Simulation summary

PET-OMAD-S (machine-learned potential) predicts that Cl<sub>C</sub> in CHf<sub>2</sub>Mg (No. 160) (1-in-7 replacement) has a substitution energy of 1.44 eV.
r²SCAN predicts that Co14AgRh (Cm) has a volume of 11.4 Å³ per atom.
r²SCAN gives OTi<sub>12</sub>Zr<sub>6</sub>(0001) (No. 166) (film 9.6 angstroms in thickness) a density of states within about 0.2 eV of the Fermi level of 1.568 states/eV per atom.
r²SCAN gives rhombohedral ErO2Rb (R-3m) a largest spin moment on one atom of 2.954 μB.
r²SCAN+rVV10 gives Al<sub>3</sub>Hf<sub>3</sub>Ni<sub>2</sub>Pd(10-10) (No. 189) (film 12.0 angstroms in thickness) a density of states within about 0.2 eV of the Fermi level of 0.518 states/eV per atom.
r²SCAN+SOC predicts that neutral V<sub>In</sub> in InNi<sub>5</sub>Te (No. 123) (28-atom cell, μ<sub>i</sub> = μ<sub>i</sub>(pure element)) (remark: doubtful: it includes the strain energy of another functional's geometry) has a defect formation energy of 2.58 eV.
GGA-PBEsol predicts that Sn<sub>Mo</sub> (site 2 of 3) in ordered W<sub>1.5</sub>Mo<sub>1.5</sub>CrN<sub>4</sub> (No. 156) (16.7% Sn doping) has a density of states within about 0.4 eV of the Fermi level of 0.463 states/eV per atom.
rVV10 gives a freestanding sheet of BiSiTe<sub>3</sub> (No. 148) (2 layers thick) an ionization potential of 5.21 eV.
PET-MAD-S 1.6 (machine-learned potential) gives InSSbSn(11-20) (No. 160) (film 9.5 angstroms in thickness) a surface energy of 0.18 J/m².
HSEsol predicts that the (001) surface of Ta (Im-3m) (4.9 Å film) (remark: doubtful: it includes the strain energy of another functional's geometry) has a surface energy of 2.80 J/m². In experiments on Ta (Im-3m), the mean surface energy is 2.5 J/m² (solid-vapor, at the melting point).
SCAN+rVV10 gives CrSi(110) (No. 129) (film 10.6 angstroms in thickness) (remark: doubtful: it includes the strain energy of another functional's geometry) a surface energy of 2.19 J/m².
optPBE-vdW gives ordered CdS<sub>0.6</sub>Te<sub>0.4</sub>(11-20) (No. 160) (film 8.6 angstroms in thickness) an ionization potential of 5.71 eV.
GGA-PBEsol gives ordered Pb<sub>2</sub>CdS<sub>1.5</sub>Se<sub>1.5</sub> (No. 12) an elastic Debye temperature of 209.9 K.
GAM predicts that O<sub>4</sub>SnV(110) (No. 109) (film 9.2 angstroms in thickness) (remark: doubtful: it includes the strain energy of another functional's geometry) has a surface energy of 0.51 J/m².
GGA-PBEsol predicts that Cu2Co2Cl6IBr (P1) (remark: doubtful) has a lattice constant c of 7.954 Å.
r²SCAN+SOC gives AgAuBaMg<sub>2</sub>(100) (No. 107) (film 6.7 angstroms in thickness) a work function of 3.25 eV.
vdW-DF3-opt2 gives Na substituting for K (site 1 of 2) in K3LaBr6 (R-3) (1 in 12) (remark: doubtful: it includes the strain energy of another functional's geometry) a substitution energy of 0.46 eV.
HSE gives the (001) surface of Mo4AlS8 (I-4m2) (4.8 Å film) an electron affinity of 4.53 eV.
HSE gives Au substituting for Hg in Mg3Cd2HgS6 (P3m1) (1 in 4) (remark: doubtful) a calculated widest gap near the Fermi level of 1.553 eV, a net spin moment of the cell of 0.000 μB and a largest spin moment on one atom of 0.000 μB.
r²SCAN gives Ta substituting for Ti (site 2 of 2) in Zr2Ti3VC6 (P4/mmm) (1 in 12) a lattice constant a of 3.162 Å, a lattice constant c of 13.26 Å, a mean distance from the doped site to its 6 nearest neighbours of 2.242 Å and a change in volume per atom of 0.315 %.
HSE gives B<sub>Al</sub> (site 2 of 5) in ordered Ga<sub>0.375</sub>Al<sub>0.625</sub>P<sub>0.625</sub>Sb<sub>0.375</sub> (No. 25) (1-in-10 replacement) a calculated widest gap near the Fermi level of 1.076 eV and a calculated gap between filled and empty levels of 1.076 eV.
r²SCAN predicts that a neutral S interstitial in Sc4PSe2S (P2/m) (32-atom cell) has a density of states within about 0.4 eV of the Fermi level of 0.413 states/eV per atom.
HSE gives Al<sub>2</sub>CaO<sub>4</sub> (No. 11) a mean distance from Ca to its 7 nearest neighbours of 2.428 Å.
r²SCAN gives Se<sub>P</sub> in LaNiP (No. 194) (1-in-12 replacement) a density of states within about 0.4 eV of the Fermi level of 0.526 states/eV per atom.